DFT results

Compound & Case & Functional & Remark & ΔBE(O 1s) relative to the O mean in the defect-free film [eV] \\
\hline
amorphous In-Ga oxide (In:Ga = 3:1) & O atom (of a hydroxyl; neighbours Ga at 2.24 Å (which has 6 O), In at 2.26 Å (5 O), In at 2.28 Å (6 O); H at 0.969 Å; 0.97 Å from the defect) at interstitial H (charge -1; as a hydroxyl; nearest metals Ga at 2.4 Å, In at 2.6 Å, In at 2.7 Å, In at 2.8 Å and In at 2.9 Å) & HSE06 ΔSCF on r²SCAN geometries & a learned potential made the glass; metals trap two of the electrons, and in HSE06 such forms are almost never as stable as charge +1; includes a lasting rearrangement of the glass; without the cell's charged background, about 0.2 eV higher per unit of positive charge & 1.44 \\